When the ligand transfer F* + Ga(CH3)3 → CH3* + GaF(CH3)2, which hands CH3 to a top Mg atom (originally bonded to 5 F) on MgF2(110) (1.58 nm² cell) is calculated with r2SCAN+rVV10 (remark: the ligand ends on another atom), the product-state C-Mg distance between the atoms intended to bond is 3.83 angstrom.